Calculations on interstitial O (charge -2; 0.6 Å into the amorphous SiO2 from the interface; nearest its centre are O at 0.0 Å, Si at 1.6 Å and Hf at 2.1 Å) in a stack of orthorhombic HfO2(100) film on an amorphous SiO2 substrate with PBEsol on HSE06 geometries (remark: atoms' shifts narrowly missed their lab check; one small model of the interface) yield an initial-state O 1s binding-energy shift caused by the defect (one atom 3.6 Å from the defect's centre) of -0.51 eV, an initial-state Si 2p binding-energy shift caused by the defect (one atom 3.8 Å from the defect's centre) of -0.35 eV and an initial-state O 1s binding-energy shift caused by the defect (one atom 3.8 Å from the defect's centre) of -0.31 eV.
With scalar-relativistic CCSD(T), we obtain for an isolated neutral S–Mn atom pair (lowest electronic state found, head-on collision, by centre-of-mass energy) (remark: not checked against measurements) a distance of closest approach (at 1 eV) of 1.621 Å, a distance of closest approach (at 3 eV) of 1.545 Å, a distance of closest approach (at 10 eV) of 1.381 Å, a distance of closest approach (at 30 eV) of 1.161 Å, a distance of closest approach (at 100 eV) of 0.899 Å and a distance of closest approach (at 300 eV) of 0.691 Å.
Calculations on the reaction RuO4 → RuO3* + O* at a full inhibitor layer of acetylacetone (enol) (bound by Hacac → C5H7O2* + ½ H2; 3.4 per nm²) on bare TiN(100) slab (1.78 nm² cell, gas at 10 Pa) with transition-state theory on r²SCAN+rVV10 (remark: not checked against measurements; each molecule is taken to wait as the bound ion; from a constrained structure, not a true saddle; the rate leaves out the wait in a deeper state, so may be far too fast; the top may be a constrained point on the way into the layer; with estimated vibrations) yield a log10 of the reverse rate constant in s⁻¹ (250 °C) of -11.1 and a log10 of the reaction probability per collision (250 °C) of 0.0.
With ωB97M-V//ωB97X-D3(BJ), we obtain for NH⁺ formation from gas-phase N2H (e⁻ + N2H → NH⁺ + N + 2e⁻) (parent molecule: diazenyl radical) (remark: not checked against measurements; a ground state's spin is unsure; the neutral has a lower form) a thermochemical threshold energy at 0 K of 19.51 eV.
With HSE06 on r²SCAN+rVV10 geometries, we obtain for polar orthorhombic Hf0.5Zr0.5O2 (space group 29) with cation-site Mn at 6.25% and compensating O vacancies on 3.12% of the O sublattice (stress-free, one quasi-random Hf15Zr15Mn2O62 cell, uniform polarization reversal with the polar and spacer layers swapping roles) a computed band gap (at the transition state) of 3.89 eV.
Calculations on an O atom (neighbours Ga at 1.80 Å (which has 4 O), Zn at 1.93 Å (5 O), In at 2.10 Å (6 O)) in amorphous InGaZnO4 cooled from the melt at 270 K/ps (defect-free, quenched sample 2, 1 eV broadening, energy scale calibrated to ZnO's measured peak) with LAK with a full core hole on r²SCAN geometries (remark: such values missed their lab check; a learned potential made the glass) yield an onset of the O K-edge absorption (where the cross-section reaches 0.25 Mb) of 531.92 eV, a centroid of the O K-edge absorption (over 528 to 548 eV) of 538.63 eV, a peak energy of the O K-edge absorption (1st of 2 peaks) of 536.0 eV and a peak energy of the O K-edge absorption (2nd of 2 peaks) of 542.1 eV.
With RPBE, we obtain for Al at the coincidence interface of Cu(111) with bcc Ta(110) (one solute atom per 0.78 nm², matched at 14:10 surface cells, rotated by 10.2°, Ta strained by 3.1% and -2.7%) (remark: the same calculation in r2SCAN missed its lab check; an idealized interface, with no sites tried inside the Ta; the conductor would break within itself first) a Rice-Wang change in the work of separation per solute atom (negative if embrittling) (solute on the Cu fracture surface) of 0.09 eV.
Calculations on the reaction Si2H6(g) + H* → SiH3* + SiH4(g) (exchange with a surface group; the molecule's Si atom gives one of its own H atoms to the leaving group, and takes the surface's) at a surface Si atom on H-passivated Si(001)-(2×1) with +3.0% biaxial in-plane strain (2.51 nm² cell) with ωB97M-V//r²SCAN+rVV10 with a CCSD(T) cluster correction (remark: not checked against measurements) yield an adsorption energy before reaction (negative if bound) of -0.50 eV, a reaction energy (from the separated reactants to the separated products) of -0.34 eV, a reaction energy (from the separated reactants to the adsorbed products, before desorption) of -0.63 eV and a desorption energy of the gaseous product of 0.29 eV.
Calculations on polar orthorhombic (Pca2_1) Hf0.5Zr0.5O2, Si on 3.12% of cation sites, uncompensated O vacancies on 3.12% of O sites (stress-free, one quasi-random Zr16Hf15SiO62 cell) with HSE06 (remark: not checked against measurements) yield a Hill bulk modulus of 194 GPa and a Hill shear modulus of 105 GPa.
With r²SCAN-D4/SMD//B3LYP-D4, we obtain for Si-Si oxidation in the Si(SiH3)2F-SiH3 silicon cluster model by H2O2(aq) (3 further explicit waters, etchant at 1 mol/L, multistep oxidation) (remark: this method missed its lab check) a Gibbs energy barrier at 25 °C (largest rise from the reactants or any minimum reached first) of 41.5 kJ/mol and a log10 of the Eyring rate per bond in s⁻¹ (25 °C, 1 mol/L of etchant) of 5.5.
With PBE0-D3(BJ)//ωB97X-D3(BJ), we obtain for the gas-phase DEA channel Ti(NH2)4 + e⁻ → Ti(NH2)3 + NH2⁻ (remark: not checked against measurements) a thermochemical threshold energy at 0 K of 2.98 eV.
Calculations on the AbA BaB AbA BaB polytype of 4-layer WS2 (sites lettered from the bottom, anions in capitals) with rev-vdW-DF2 with spin-orbit coupling (remark: not checked against measurements) yield a valence band maximum relative to the vacuum above (at Γ) of -5.390 eV, a share of the valence band maximum on layer 1 from the bottom of 10 %, a share of the valence band maximum on layer 2 from the bottom of 40 %, a share of the valence band maximum on layer 3 from the bottom of 40 %, a share of the valence band maximum on layer 4 from the bottom of 10 % and a conduction band minimum relative to the vacuum above (at 0.53 of the way from Γ to K) of -4.340 eV.
With ωB97M-V//r²SCAN+rVV10 with a CCSD(T) cluster correction, we obtain for the etch step (*N)2SiF2 + H2(g) → (*N)SiHF2 + *NH (H2 breaking the Si-N back bond; once the site has reacted with 1 HF; the site also has a dative bond to *NH2) on β-phase Si3N4(0001) with mixed surface termination, 6.0 NH2 plus 6.0 NH per nm² (1.50 nm² cell) (remark: not checked against measurements) an adsorption energy before reaction (negative if bound) of -0.10 eV.
Calculations on CH3CH adsorbed on Si-terminated NiSi2(111) with rev-vdW-DF2 yield a shortest bond from adsorbate C to surface Si of 1.83 Å, a shortest bond from adsorbate C to surface Ni of 2.17 Å, a C-H bond length within the adsorbate of 1.10 Å and a C-C bond length within the adsorbate of 1.51 Å.
Calculations on O-site S in HfZrO4 (Pc, #7) (polar orthorhombic phase, Hf and Zr in alternate (001) planes, charge 0, on the O site with 2 Hf at 2.04 to 2.14 Å and 1 Zr at 2.17 Å, atom: Hf with 6 O at 2.06 to 2.24 Å and 1 S at 2.35 Å, 2.4 Å from the defect) with r2SCAN yield a Bader charge of Hf (ground state) of 2.53 e and a change in the Bader charge of Hf (from the perfect crystal) of -0.13 e.
With r²SCAN+rVV10, we obtain for the reaction O-H* + WF6 → O-WF5* + HF (first ligand exchange) on hydroxylated monoclinic HfO2(-111) surface with terminal and bridging OH densities of 2.3 and 2.3 nm⁻², respectively (1.31 nm² cell) (remark: this method missed its lab check on barriers; other bonds change too; the saddle covers only part of the step) an activation barrier (from the adsorbed state) of 1.05 eV, a transition-state energy (relative to the separated reactants) of -1.78 eV and a reverse barrier (from the adsorbed products) of 0.40 eV.
Calculations on inward diffusion of O at the ferromagnetic Ni(111) surface (2.1 O atoms/nm², from its most stable site up to 2.15 Å deep to that 2.15 to 4.3 Å deep) with BEEF-vdW + harmonic transition-state theory on rescaled rev-vdW-DF2 geometries and vibrations yield a log10 of the rate constant in s⁻¹ (200 °C) of -4.6, a log10 of the rate constant in s⁻¹ (300 °C) of -1.6 and a log10 of the rate constant in s⁻¹ (400 °C) of 0.5.
Calculations on an isolated neutral Mg–Te atom pair (lowest electronic state found, classical scattering by the repulsive part of the potential, by centre-of-mass energy) with scalar-relativistic r²SCAN (remark: not checked against measurements) yield a momentum-transfer cross section (at 100 eV) of 3.83 Å², a momentum-transfer cross section (at 300 eV) of 2.29 Å² and a momentum-transfer cross section (at 1000 eV) of 1.16 Å².
With transition-state theory on r²SCAN+rVV10, we obtain for the reaction HfCp(NMe2)3 → Hf(C5H5)(NMe2)2* + NMe2* (HfCp(NMe2)3 = (cyclopentadienyl)tris(dimethylamido)hafnium) at a full inhibitor layer of methanethiol (bound by MeSH → CH3S* + ½ H2; 8.1 per nm²), less one molecule per cell, on bare W(110) surface (1.48 nm² cell, gas at 10 Pa) (remark: not checked against measurements; from a constrained structure, not a true saddle; the final products' energy is unknown; the reference layer relaxed to a lower form; with estimated vibrations) a log10 of the net rate per site in s⁻¹, ignoring competing reactions (150 °C) of -58.9, a log10 of the net rate per site in s⁻¹, ignoring competing reactions (250 °C) of -49.0 and a log10 of the net rate per site in s⁻¹, ignoring competing reactions (350 °C) of -42.3.
With LAK on r²SCAN geometries, we obtain for an O atom (bonded to 3 In and 1 Ga at 2.00 to 2.22 Å) in amorphous In-Ga oxide (In:Ga = 3:1) (defect-free, quenched sample 4) (remark: such values missed their lab check; a learned potential made the glass) a quadrupole coupling C_Q of ¹⁷O of 2.78 MHz.
Calculations on gas-phase ligand exchange between NbBr5 and AlI3 to form NbBr4I and AlBrI2 with ωB97X-D3(BJ) yield a Al-Br distance (new bond in the second product) of 2.23 Å, a Al-Br Mayer bond order (new bond in the second product) of 1.26 and a Hirshfeld charge on the Al in the second product of 0.38 e.
With r²SCAN+rVV10, we obtain for the etch step NF3(g) → F (on 1 Si) + NF2 (near the surface, with no covalent bond to it) (NF3 breaking its N-F bond) on bare CoSi2(111) with Si-Co-Si trilayer termination (1.10 nm² cell) (remark: the path was followed in a higher electronic state) a zero-point correction to the reaction energy (from the separated reactants to the product) of -0.03 eV.
Calculations on an isolated neutral Cr–In atom pair (lowest electronic state found, relative to the separate atoms) with scalar-relativistic ωB97M-V (remark: not checked against measurements) yield an interaction energy (2 Å apart) of 2.330 eV, an interaction energy (2.2 Å apart) of 0.312 eV, an interaction energy (2.4 Å apart) of -0.642 eV and an interaction energy (2.6 Å apart) of -1.039 eV.
With PBE0-D3(BJ)//ωB97X-D3(BJ), we obtain for the electron-induced dipolar dissociation of gaseous W(OH)4 into W(OH)3⁺ and OH⁻ (remark: not checked against measurements) a thermochemical threshold energy at 0 K of 9.10 eV.
Calculations on gaseous GaMe(NH2)2 (name: diamido(methyl)gallium) with r²SCAN-D4//ωB97X-D3(BJ) (remark: not checked against measurements) yield an adiabatic ionization energy of 8.36 eV.
With r²SCAN+rVV10, we obtain for SiH(NMe2)3 adsorbed on α-cristobalite SiO2(101) with 4.9 single silanols per nm² (coverage 0.61 per nm², intact) a net Bader charge on the adsorbate of 0.11 e and a vacuum level shift on adsorption of -0.54 eV.
With ωB97M-V without VV10//ωB97X-D3(BJ), we obtain for gaseous FeCl2(CO)2 (name: dicarbonyldichloroiron) a dipole moment of 4.00 D.
With PBEsol, we obtain for random substitution of vanadium by aluminum in Al3V (I4/mmm, #139) (D022 structure, 6.2 per 100 lattice sites, or 25% of the V sites) a density of states at the Fermi level of 0.37 states/(eV atom).
With binary-encounter-Bethe (BEB) theory on Hartree-Fock orbitals with an ωB97M-V threshold, we obtain for gaseous InCl2(AsH3) (name: (arsine)dichloroindium) (remark: not checked against measurements) a peak total electron-impact ionization cross section of 15.1 Å² and an electron energy at the peak of the ionization cross section of 67 eV.
With RPBE on r²SCAN+rVV10 geometries, we obtain for 1T-PtSe2 monolayer, free-standing, with one top-side Se point vacancy and one Re atom (remark: not checked against measurements; from below, a trap on the path costs more to leave) a barrier to pass through the sheet from where it lands (from above) of 1.42 eV and a barrier to pass through the sheet from where it lands (from below) of 1.02 eV.
With PBEsol ΔSCF on r²SCAN+rVV10 geometries, we obtain for an O atom (bonded to C and Si; one of 3 alike) of gaseous trimethoxy(propyl)silane (Si(nPr)(OMe)3) (isolated molecule) a core-level O 1s binding energy (from the vacuum level, calibrated to one measured line) of 537.87 eV and a core-level O 1s binding-energy shift (relative to O bonded to 2 H in gaseous H2O) of -2.03 eV.
Calculations on As on Ta's site in ferroelectric LiTaO3 (R3c) (with the pure elements as reservoirs) with HSE06 (remark: a hybrid suits this metal reservoir poorly; not checked against measurements) yield a formation energy with Fermi level in mid gap of 6.91 eV, a most stable charge with Fermi level in mid gap of 0.00 e, a formation energy with Fermi level at valence band top (charge +1) of 6.03 eV, a formation energy with Fermi level at valence band top (charge 0) of 6.91 eV and a formation energy with Fermi level at valence band top (charge -2) of 14.47 eV.